Simulation summary

formula & symmetry & system & method & result \\
\hline
Ge$_{2}$SSnTe$_{2}$ & P$\bar{3}$m1 & under an applied pressure of 2 GPa & DFT (LDA) & volume 24 Å³/atom \\
RbKMoCl4Br2 & C2 & -2.4% uniaxial strain along [001] & MACE-MPA-0 (machine-learned potential) & strain energy 0.763 meV/atom; uniaxial stress (tension positive) -0.295 GPa \\